Calculated properties

| Crystal | Symmetry | Method | Longitudinal acoustic velocity (polycrystalline average) [km s⁻¹] | Aggregate shear-wave velocity VS [km s⁻¹] | Debye temperature from elastic wave velocities [K] |
|---|---|---|---|---|---|
| orthorhombic Ga3InSb2As2 | Amm2 | PET-OMat-S (machine-learned potential) | 4.024 | 2.311 | 250.5 |